Simulation summary

Within PBE0-D3(BJ)//ωB97X-D3(BJ), the gas-phase dissociative ionization e⁻ + B(NHMe)3 → B(NHMe)2 + NHMe⁺ (rearranged) + 2 e⁻ (remark: not checked against measurements) is found to have a thermochemical threshold energy at 0 K of 10.97 eV.
dissociative electron capture by gaseous SnH3F to give SnH3 + F⁻ was studied in ωB97M-V//ωB97X-D3(BJ) (remark: not checked against measurements), where its thermochemical threshold energy at 0 K equals 1.67 eV.
Within PBE0-D3(BJ)//ωB97X-D3(BJ), the gas-phase dissociative electron attachment e⁻ + C3F8 → n-C3F7 + F⁻ (parent molecule: octafluoropropane) (remark: not checked against measurements) is found to have a thermochemical threshold energy at 0 K of 1.90 eV.
Within ωB97M-V//ωB97X-D3(BJ), the gas-phase dissociative ionization e⁻ + BMeCl → BMe + Cl⁺ + 2 e⁻ (remark: not checked against measurements) is found to have a thermochemical threshold energy at 0 K of 16.97 eV.
the OH⁺ + SnF2(OH) + 2e⁻ fragmentation channel of gas-phase SnF2(OH)2 under electron impact was studied in CCSD(T)//ωB97X-D3(BJ) (remark: not checked against measurements), where its thermochemical threshold energy at 0 K equals 16.75 eV.
the gas-phase dissociative ionization e⁻ + PtMe2(cod) → PtMe2 + cod⁺ + 2 e⁻ (cod: 1,5-cyclooctadiene) was studied in PBE0-D3(BJ)//ωB97X-D3(BJ) (remark: not checked against measurements), where its thermochemical threshold energy at 0 K equals 10.92 eV.
the gas-phase dissociative ionization e⁻ + Zr(NMe2) → Zr⁺ + NMe2 + 2 e⁻ was studied in PBE0-D3(BJ)//ωB97X-D3(BJ) (remark: not checked against measurements; a ground state's spin is unsure; an atom's spin-orbit lowering may be too small), where its thermochemical threshold energy at 0 K equals 9.83 eV.
Within PBE0-D3(BJ)//ωB97X-D3(BJ), gas-phase dissociative attachment (e + B(SiH3)3 → SiH3⁻ + B(SiH3)2) (remark: not checked against measurements) is found to have a thermochemical threshold energy at 0 K of 2.09 eV.
the gas-phase dissociative electron attachment e⁻ + Zn(OH)(acac) → Zn(acac) + OH⁻ (acac: acetylacetonato) was studied in B2GP-PLYP-D3(BJ)//ωB97X-D3(BJ) (remark: not checked against measurements), where its thermochemical threshold energy at 0 K equals 2.45 eV.
Within ωB97M-V//ωB97X-D3(BJ), the gas-phase dissociative ionization e⁻ + InMe(OSiMe3) → InMe⁺ + OSiMe3 + 2 e⁻ (remark: not checked against measurements) is found to have a thermochemical threshold energy at 0 K of 10.05 eV.
Within r2SCAN-D4//ωB97X-D3(BJ), the gas-phase dissociative electron attachment e⁻ + CpH → C5H5⁻ (SMILES [C]1=CCC=C1) + H (parent molecule: cyclopentadiene) (remark: not checked against measurements) is found to have a thermochemical threshold energy at 0 K of 3.80 eV.
the gas-phase dissociative ionization e⁻ + SiH3(iPr-amd) → SiH3 + iPr-amd⁺ (rearranged) + 2 e⁻ (iPr-amd: N,N'-diisopropylacetamidinato) was studied in PBE0-D3(BJ)//ωB97X-D3(BJ) (remark: not checked against measurements), where its thermochemical threshold energy at 0 K equals 9.30 eV.
the gas-phase ion-pair formation e⁻ + In(O)Me → InO⁻ + CH3⁺ + e⁻ was studied in B2GP-PLYP-D3(BJ)//ωB97X-D3(BJ) (remark: not checked against measurements), where its thermochemical threshold energy at 0 K equals 9.70 eV.
Within r2SCAN-D4//ωB97X-D3(BJ), the ionizing collision of an electron with a free MoF4(OH) molecule producing MoF3(OH) + F⁺ + 2e (remark: not checked against measurements) is found to have a thermochemical threshold energy at 0 K of 22.16 eV.
Within r2SCAN-D4//ωB97X-D3(BJ), the gas-phase dissociative electron attachment e⁻ + SnPhCl3 → SnPhCl2⁻ + Cl (remark: not checked against measurements) is found to have a thermochemical threshold energy at 0 K of 0.49 eV.
Within CCSD(T)//ωB97X-D3(BJ), gas-phase dissociative attachment (e + Rh(NH2)3 → NH2⁻ + Rh(NH2)2) (remark: not checked against measurements) is found to have a thermochemical threshold energy at 0 K of 2.26 eV.
the gas-phase dissociative electron attachment e⁻ + ZrCpH → ZrH + Cp⁻ was studied in B2GP-PLYP-D3(BJ)//ωB97X-D3(BJ) (remark: not checked against measurements; a ground state's spin is unsure), where its thermochemical threshold energy at 0 K equals 3.12 eV.
Within B2GP-PLYP-D3(BJ)//ωB97X-D3(BJ), the SiH3⁺ + AsH + 2e⁻ fragmentation channel of gas-phase AsH(SiH3) under electron impact (remark: not checked against measurements) is found to have a thermochemical threshold energy at 0 K of 10.58 eV.
the gas-phase dissociative ionization e⁻ + CuCp(CO) → CuCp⁺ + CO + 2 e⁻ was studied in ωB97M-V//ωB97X-D3(BJ) (remark: not checked against measurements), where its thermochemical threshold energy at 0 K equals 9.28 eV.
the gas-phase dissociative electron attachment e⁻ + SbH2(OMe) → SbH(OMe) + H⁻ was studied in PBE0-D3(BJ)//ωB97X-D3(BJ) (remark: not checked against measurements), where its thermochemical threshold energy at 0 K equals 2.06 eV.
the gas-phase dissociative ionization e⁻ + In(acac)3 → In(acac)2 + acac⁺ (rearranged) + 2 e⁻ (acac: acetylacetonato) was studied in B2GP-PLYP-D3(BJ)//ωB97X-D3(BJ) (remark: not checked against measurements), where its thermochemical threshold energy at 0 K equals 12.32 eV.
Within ωB97M-V//ωB97X-D3(BJ), the gas-phase dissociative ionization e⁻ + V(vinyl)Cl3 → VCl3 + C2H3⁺ + 2 e⁻ (remark: not checked against measurements; unsure, as CCSD(T) disagrees) is found to have a thermochemical threshold energy at 0 K of 10.42 eV.
the gas-phase dissociative ionization e⁻ + SiH3(dmae) → SiH3⁺ + dmae + 2 e⁻ (dmae: 2-dimethylaminoethoxo) was studied in B2GP-PLYP-D3(BJ)//ωB97X-D3(BJ) (remark: not checked against measurements), where its thermochemical threshold energy at 0 K equals 12.80 eV.
the gas-phase dissociative electron attachment e⁻ + Se(OH)(OEt) → Se(OH)⁻ + OEt was studied in CCSD(T)//ωB97X-D3(BJ) (remark: not checked against measurements; a structure keeps a stray imaginary mode), where its thermochemical threshold energy at 0 K equals 0.74 eV.
Within B2GP-PLYP-D3(BJ)//ωB97X-D3(BJ), the gas-phase ion-pair formation e⁻ + CoCp(C2H4)2 → CoCp(C2H4)⁻ + C2H4⁺ + e⁻ (remark: not checked against measurements; the double hybrid and the other functionals disagree; spin-contaminated) is found to have a thermochemical threshold energy at 0 K of 11.37 eV.
the gas-phase dissociative ionization e⁻ + Ru(EtCp)Et(CO) → RuEt(CO)⁺ (rearranged) + EtCp + 2 e⁻ was studied in PBE0-D3(BJ)//ωB97X-D3(BJ) (remark: not checked against measurements; a ground state's spin is unsure), where its thermochemical threshold energy at 0 K equals 11.04 eV.
the gas-phase dissociative electron attachment e⁻ + SeH(tBu) → Se(tBu) + H⁻ was studied in B2GP-PLYP-D3(BJ)//ωB97X-D3(BJ) (remark: not checked against measurements), where its thermochemical threshold energy at 0 K equals 2.63 eV.
the gas-phase dissociative ionization e⁻ + SiCl2(OEt) → SiCl2⁺ + OEt + 2 e⁻ was studied in B2GP-PLYP-D3(BJ)//ωB97X-D3(BJ) (remark: not checked against measurements; a structure keeps a stray imaginary mode), where its thermochemical threshold energy at 0 K equals 12.61 eV.
Within PBE0-D3(BJ)//ωB97X-D3(BJ), the gas-phase dissociative electron attachment e⁻ + Fe(dmbd)(CO)2 → Fe(dmbd)(CO)⁻ + CO (dmbd: 2,3-dimethylbutadiene) (remark: not checked against measurements; a ground state's spin is unsure) is found to have a thermochemical threshold energy at 0 K of 0.38 eV.
the reaction SbOBr3(g) + e⁻ → SbBr3⁻(g) + O(g) was studied in CCSD(T)//ωB97X-D3(BJ) (remark: not checked against measurements), where its thermochemical threshold energy at 0 K equals 0.54 eV.
dissociative electron capture by gaseous NbOCl3 to give NbOCl2 + Cl⁻ was studied in ωB97M-V//ωB97X-D3(BJ) (remark: not checked against measurements), where its thermochemical threshold energy at 0 K equals 0.81 eV.
the reaction LaOCl(g) + e⁻ → LaCl⁻(g) + O(g) was studied in B2GP-PLYP-D3(BJ)//ωB97X-D3(BJ) (remark: not checked against measurements; spin-contaminated), where its thermochemical threshold energy at 0 K equals 6.68 eV.